DFT results

r²SCAN run on Co₁₈Ni₁₄IrCu₁₁ intermetallic (space group R3m) finished: mean atomic volume = 11 Å^3/atom
r2SCAN+rVV10 run on MnW₇Se₁₅Br (space group Cm) finished: mean atomic volume = 21 Å^3/atom
r²SCAN run on CaSiAs₂ (space group I4̄2d) finished: mean atomic volume = 24 Å^3/atom
r²SCAN run on Dy3NpO8 (space group I4/mmm) finished: mean atomic volume = 12 Å^3/atom